SnPbTi<sub>2</sub>O<sub>6</sub> [I4mm] / vdW-DF2 / shear sound speed (polycrystalline): 2.508 km s⁻¹ / Debye temperature from elastic constants: 337.7 K
BaSrCu2Cr2As4 [C222] / SevenNet-l3i5 (machine-learned potential) / shear sound speed (polycrystalline): 1.882 km s⁻¹ / Debye temperature from elastic constants: 226.6 K
HfZrPt<sub>2</sub>Ga<sub>4</sub> [Amm2] / MACE-MPA-0 (machine-learned potential) / shear sound speed (polycrystalline): 2.205 km s⁻¹ / Debye temperature from elastic constants: 286.8 K
Zr3V3Au2 [R32] / PET-OMat-S (machine-learned potential) / shear sound speed (polycrystalline): 2.389 km s⁻¹ / Debye temperature from elastic constants: 303.6 K
InGa<sub>2</sub>BSb<sub>4</sub> [Pm] / PBEsol / shear sound speed (polycrystalline): 2.280 km s⁻¹ / Debye temperature from elastic constants: 251.6 K
Ag2Ga2SeSTe2 [P1] / PBEsol / shear sound speed (polycrystalline): 1.806 km s⁻¹ / Debye temperature from elastic constants: 204.2 K
PbSiGe<sub>4</sub> [Cc] / PET-OMat-S (machine-learned potential) / shear sound speed (polycrystalline): 2.441 km s⁻¹ / Debye temperature from elastic constants: 272.2 K
Tl2In2Br5Cl [P1] / PET-OMAD-S (machine-learned potential) / shear sound speed (polycrystalline): 0.910 km s⁻¹ / Debye temperature from elastic constants: 93.98 K
Ir<sub>3</sub>SnPb<sub>2</sub> [R32] / PET-OMAD-S (machine-learned potential) / shear sound speed (polycrystalline): 1.662 km s⁻¹ / Debye temperature from elastic constants: 204.8 K
MgBeSnPbP2As2 [P1] / SG4 / shear sound speed (polycrystalline): 2.383 km s⁻¹ / Debye temperature from elastic constants: 276.1 K
Ga4AlSb4As [I-4m2] / HSE06 / shear sound speed (polycrystalline): 2.640 km s⁻¹ / Debye temperature from elastic constants: 287.7 K
NiSnO<sub>2</sub> [P6<sub>3</sub>/mmc] / HSE06 (remark: not the ground state) / shear sound speed (polycrystalline): 3.235 km s⁻¹ / Debye temperature from elastic constants: 460.3 K
WRhO<sub>4</sub> [Cmmm] / PBEsol / shear sound speed (polycrystalline): 3.357 km s⁻¹ / Debye temperature from elastic constants: 507.4 K
SnGeSi2O8 [Immm] / PBEsol / shear sound speed (polycrystalline): 5.010 km s⁻¹ / Debye temperature from elastic constants: 788.4 K
ScPO<sub>4</sub> [Cmmm] / PBEsol / shear sound speed (polycrystalline): 5.591 km s⁻¹ / Debye temperature from elastic constants: 873.1 K
Cs<sub>8</sub>AsPI<sub>2</sub> [C2/m] / PET-OMat-S (machine-learned potential) / shear sound speed (polycrystalline): 0.831 km s⁻¹ / Debye temperature from elastic constants: 70.77 K